First-principles data

crystal	space group	case	functional	remark	result
ZrN	#225	random distribution of Ru on the Zr sublattice, 12.0 defects per 100 lattice sites, i.e. 24% of the Zr sublattice	GGA-PBEsol	-	r.m.s. atomic displacement √⟨u²⟩ relative to the lattice sites 0.19 angstrom; maximum principal strain across cells, referenced to the volume-matched perfect crystal, with an uncertainty of up to 2 percentage points 1.3 %
α-Al₂O₃	-	Cu_Al center, overall spin moment 1 μB when the defect charge is +1, 2 μB when it is 0	HISS	the carrier changes its orbital on the way; from an extrapolated curve; such barriers missed their lab check, and real ones can be far lower	classical barrier for hole capture at charge state 0 (configuration-coordinate diagram) 0.06 eV
GB diffusion of N in bcc Mo (along the Σ5(210)[001] STGB)	-	-	GGA-PBEsol	the same calculation in r2SCAN missed its lab check	diffusion barrier of interstitial N along [12̄0] 1.71 eV
Ta₄N₃	#139	interstitial Ga diffusion, rock-salt (B1) derivative with ordered vacancies	optB86b-vdW on r2SCAN geometries	not checked against measurements; a lower path may be missing	migration energy in the (001) plane 4.47 eV; upper limit on the migration energy for diffusion in all three dimensions 5.08 eV; formation energy of the highest transition state for Ga migration, referenced to bulk Ga 8.81 eV
oxygen-vacancy–hydrogen complex near the interface of SiO₂-capped GaN(11̄00)	-	depth in a-SiO₂ = 0.7 Å, relative to interface 1	TASK	one site in one model; one charge is only metastable; the passivant doesn't stay bonded at the defect; the same calculation in HSE06 missed its lab check	Et − Ev (+3/+1), GaN -0.09 eV
(In, La)-codoped w-AlN with In on 16.7% and La on 16.7% of cation sites	-	zero external stress, random alloy modelled by one Al₃₂In₈La₈N₄₈ SQS	GGA-PBEsol	the same calculation in r2SCAN+rVV10 missed its lab check	ε∞,⊥ 6.11; εzz^∞ (z ∥ c) 6.23
Co	#194	free-standing (0001) nanofilm (thickness 1.19 nm), 6 atomic layers thick, top surface covered by an ordered hydrogen overlayer at 9.6 atoms nm⁻², T = 300 K, current ∥ [112̄0], from atomic-sphere projections	GGA-PBEsol	-	ballistic conductance fraction on the H adatoms 0.3 %; layer-resolved ballistic conductance fraction (layer 1 from the top) 19.8 %; layer-resolved ballistic conductance fraction (layer 2 from the top) 14.1 %; layer-resolved ballistic conductance fraction (layer 3 from the top) 16.1 %; layer-resolved ballistic conductance fraction (layer 4 from the top) 17.3 %; layer-resolved ballistic conductance fraction (layer 5 from the top) 13.5 %
single Ti atom adsorbed on V(110)	-	-	r2SCAN+rVV10	this method missed its lab check on barriers; the slab's magnetism may be an artefact	minimum activation energy for surface diffusion by hopping 0.068 eV
bare amorphous HfO2	-	O atom (bonded to H and C, and to Hf of the surface; donating an H bond to O) of intact adsorbed MeOH, coverage 0.84 per nm²	r2SCAN ΔSCF on r2SCAN+rVV10 geometries	its lab check passed, but had no case like this; one small patch, and a learned potential made the glass; at best metastable, as a reacted form is lower	O 1s core-level binding energy (CLBE, from the surface's pre-adsorption vacuum level, aligned to one measured peak) 538.88 eV; O 1s relative binding energy (substrate line set to zero) 3.27 eV; initial-state contribution to the O 1s core-level shift relative to the substrate peak 1.91 eV; final-state (screening) contribution to the O 1s binding energy shift from the substrate line 1.36 eV
bare Cu(111)	-	P atom (bonded to O and 3 Cl) of intact adsorbed POCl3, coverage 1.14 per nm²	r2SCAN ΔSCF on r2SCAN+rVV10 geometries	its lab check passed, but had no case like this; at best metastable, as a reacted form is lower	P 2p3/2 core-level binding energy (CLBE, Fermi-level reference, aligned to one measured peak) 133.71 eV
amorphous In-Ga-Zn oxide (In:Ga:Zn = 3:1:1)	-	H atom (neighbours In at 1.91 Å (which has 5 O), In at 2.08 Å (5 O), In at 2.37 Å (5 O); nearest O at 2.55 and 2.64 Å; H at 2.30 Å) at an O vacancy holding two H (charge 0; as two H on metals; the missing O was bonded to 3 In and 1 Zn; nearest metals In at 2.1 Å, In at 2.1 Å, Zn at 2.3 Å, In at 2.5 Å and Zn at 2.9 Å)	r²SCAN	such values missed their lab check, which had only other elements; a learned potential made the glass	²H quadrupole coupling constant C_Q 0.048 MHz; η (EFG) 0.31
bixbyite In₂O₃	#206	Ga_In center, global-minimum configuration found for each charge state	DD-r2SCAN	not checked against measurements	relaxation volume (charge state +1, electron reservoir at the VBM) -5.9 Å3; relaxation volume for q = +1, EF at the CBM -0.3 Å3
pristine tungsten (110) substrate	-	N atom (in CH3N; bonded to C, and to 3 W of the surface) of the adsorbed product of the step NMe2* → NMe* + CH3* (earlier: NMe2 is adsorbed alone), θ = 0.88 nm⁻²	r2SCAN ΔSCF on r2SCAN+rVV10 geometries	its lab check passed, but had no case like this; the product may have lower forms	N 1s core-level binding energy (CLBE, Fermi-level reference, aligned to one measured peak) 397.48 eV
cubic GaSb	-	vacancy on the Sb sublattice, +3 charge state, 1 × 10²⁰ defects per cm³, excluding phonon scattering by free carriers	r2SCAN + T-matrix and Boltzmann transport	this method missed its lab check on dopants that give free carriers; the defect's scattering is probably a little low; a lower structure may have been missed; this charge state may not be the stable one	phononic thermal conductivity kph at 200 K 11.8 W/m·K; phononic thermal conductivity kph at 400 K 7.94 W/m·K; phononic thermal conductivity kph at 600 K 6.13 W/m·K
perovskite BaTiO3 with 2 K for Ba and 2 Ta for Ti in 8 formula units	-	one quasi-random cell, stress-free, space group Cm, pseudocubic axes a ≤ b ≤ c, single domain at 0 K and fixed strain	GGA-PBEsol	the same calculation in r2SCAN+rVV10 missed its lab check; the cell is polar, so this may be a frozen ferroelectric's response	mean static relative permittivity 62.7; static κ along the a axis 74.5; static dielectric constant along b 74.5; static dielectric constant along c 39.3
reaction Pt(CH2CHCH2)2* → Pt(CH2CHCH2)* + CH2CHCH2* on Si-terminated PtSi(011) (axes b < a < c) precovered with 3.8 CH2CHCH2 per nm²	-	cell cross-section 1.58 nm^2	rev-vdW-DF2	this method missed its lab check on clean surfaces' barriers; the layer rearranges into a higher form than its reference, and a lower one may exist; any barrier to entering the layer is left out; no saddle, and the path may rise further	peak energy of the proposed reaction pathway with respect to the gaseous reactant -1.92 eV
RuSi	#221	vacancy-assisted Na migration, on the Si sublattice, in a pair with one Si vacancy	RPBE on r2SCAN geometries	not checked against measurements; activation energies built on it missed their lab check	activation energy for migration in three dimensions 2.07 eV; highest saddle-point energy for solute jumps, relative to the most stable solute–vacancy pair 2.07 eV
amorphous Ga-Zn oxide (Ga:Zn = 1:2)	-	Zn atom (bonded to 4 O at 1.90 to 2.06 Å), defect-free, quenched sample 5	r²SCAN	such values missed their lab check; a learned potential made the glass	⁶⁷Zn quadrupole coupling constant (C_Q) 17.2 MHz; η (EFG) 0.63
α-cristobalite SiO₂(101) surface with 4.9 single silanols/nm²	-	etch step (*NH)Si(CH3)3 + HCl(g) → *NH2 + SiCl(CH3)3(g) (HCl breaking the last Si-N back bond), supercell cross-section 1.63 nm²	r2SCAN+rVV10	not checked against measurements	relative energy of the separated products (separated reactants = 0) -0.33 eV; reaction energy ΔEr (free reactants to adsorbed products, desorption excluded) -0.79 eV; desorption energy of the gas-phase product 0.46 eV
SiO2 on the polar faces of Al0.25Ga0.75N	-	N atom (bonded to 1 Al at 1.79 Å and 3 Ga at 1.88 to 2.24 Å; 2.2 Å from the defect's centre; 1.5 Å into the Al0.25Ga0.75N from the interface at the metal face (0001) of Al0.25Ga0.75N) at a Ga dangling bond (backed by three N) (charge -1; 0.2 Å into the Al0.25Ga0.75N from the interface at the metal face (0001) of Al0.25Ga0.75N) in a stack	PBEsol ΔSCF on HSE06 geometries	atoms' shifts narrowly missed their lab check; one small model of the interface	N 1s XPS peak shift towards higher binding energy from the mean peak position inside defect-free Al₀.₂₅Ga₀.₇₅N -1.34 eV; N 1s initial-state shift with respect to the average binding energy in the interior of the Al₀.₂₅Ga₀.₇₅N without the defect -1.34 eV; screening part of ΔBE(N 1s) vs. avg. BE inside defect-free Al₀.₂₅Ga₀.₇₅N 0.00 eV
gaseous InC12H27O3 in the saturated vapor over solid In2(OtBu)6	-	molecular crystal, P1̄, 1 formula unit per primitive cell, disordered crystal approximated by an ordered cell	r2SCAN-D4//rev-vdW-DF2	the same calculation in rev-vdW-DF2 missed its lab check on differences between like compounds; melting and decomposition are ignored; this method overstates metal-organics' vapor pressures, on average over tenfold; a very soft mode may overstate the entropy and pressure	mole fraction at the temperature giving a vapor pressure of 1 Torr 3.2e-09
CH₂/Rh(100)	-	-	RPBE//rev-vdW-DF2	the same calculation in rev-vdW-DF2 missed its lab check	ΔE_form (ref. CH₄(g) and H₂(g)) 1.12 eV
formation of RhH(CH₂CHCH₂)(SH)(CO) from Rh(CH₂CHCH₂)(CO) and H₂S by gas-phase oxidative addition	-	-	CCSD(T)//ωB97X-D3(BJ)	the same calculation in ωB97M-V missed its lab check on activation energies; part of the path wasn't followed, so the barrier may be higher; its basis overbinds saddles with such heavy atoms, so the barrier is probably too low	singlet TS enthalpy at 298 K with respect to the isolated reactants -91.9 kJ mol⁻¹
A-La₂O₃	-	N_O-N_O, charge +2, spin 1, on the O site with 6 La at a mean 2.73 Å and the O site with 4 La at a mean 2.39 Å, about Cs symmetry, nucleus: N with 1 N at 1.26 Å and 3 La at 2.46 to 2.61 Å, part of the defect, 1.26 Å from the atom with the most spin	r2SCAN on HSE06 geometries	in a test radical the isotropic part was over 25% off the all-electron value	¹⁴N isotropic hyperfine coupling constant 17.2 MHz; ¹⁴N anisotropic hyperfine constant b (A∥ = a + 2b) -10.4 MHz